Calculated properties

Task: estimate the r²SCAN result for an O atom (bonded to 1 In, 1 Ga and 1 Zn; 2.39 Å from the defect) at interstitial H (charge -1; as H on metal; nearest metals Ga at 1.7 Å, Ga at 1.8 Å, Ga at 2.5 Å, In at 2.8 Å and Ga at 3.2 Å) in amorphous InGaZnO4 cooled from the melt at 270 K/ps (remark: such values missed their lab check; a learned potential made the glass; usually not the lowest form at this charge; includes a lasting rearrangement of the glass).
Answer: electric quadrupole coupling constant C_Q of the O-17 nucleus 4.51 MHz and quadrupole asymmetry parameter η 0.43